Calculated properties

Calculations on the band of the O-H stretch of weakly hydrogen-bonded OH bonded to Si (2 modes per cell) at the reacting site after the step Al-O-H* + HfCl4 → Al-O-HfCl3* + HCl (earlier: AlMe3 monomer binds at O-H and loses Me as CH4, then H2O replaces the grafted group's Me with OH, releasing CH4 (twice)) on hydroxylated α-cristobalite SiO₂(101) (single silanols, 4.9 OH/nm²) (slab model with a cell area of 1.6 nm²) with r2SCAN+rVV10 (remark: such values missed their lab check in r2SCAN+rVV10; the product may have lower forms; rough for a hydrogen-bonded group) yield an anharmonic wavenumber (Morse estimate) of 3572 cm-1.
Calculations on the band of the free N-H stretch of hydrogen-bonded NH2 bonded to Hf and Si (the higher in wavenumber of 2 such; one mode per cell) at the reacting site after the step N-HfCl(NH2)2* + NH3 → N-Hf(NH2)3* + HCl (earlier: HfCl4 binds at N-H and loses Cl as HCl, then NH3 replaces the grafted group's Cl with NH2, releasing HCl (twice)) on β-Si₃N₄(0001) covered with NH₂ (6.0 nm⁻²) and NH (6.0 nm⁻²) (slab model with a cell area of 1.5 nm²) with r2SCAN+rVV10 (remark: such values missed their lab check in r2SCAN+rVV10; the product may have lower forms; rough for a hydrogen-bonded group) yield an anharmonic wavenumber (Morse estimate) of 3397 cm-1.
With r2SCAN+rVV10, we obtain for the band of the O-H stretch of weakly hydrogen-bonded OH bonded to two Zn (one mode per cell) at the reacting site before the step O-SiH3* + H2O → O-SiH2(OH)* + H2 (earlier: SiH3(NiPr2) binds at O-H and loses NiPr2 as HNiPr2) on amorphous InGaZnO₄ with a surface OH density of 6.9 nm⁻² (slab model with a cell area of 1.2 nm²) (remark: such values missed their lab check in r2SCAN+rVV10; one small patch, and a learned potential made the glass; rough for a hydrogen-bonded group) an anharmonic wavenumber (Morse estimate) of 3499 cm-1.
With r2SCAN+rVV10, we obtain for the band of the O-H stretch of hydrogen-bonded OH bonded to three Mg (3 modes per cell) at the reacting site after the step O-H* + HfCl4 → O-HfCl3* + HCl on MgO(111) bearing 13.1 bridging OH per nm² (slab model with a cell area of 0.9 nm²) (remark: such values missed their lab check in r2SCAN+rVV10; the product may have lower forms; rough for a hydrogen-bonded group) an anharmonic wavenumber (Morse estimate) of 3506 cm-1.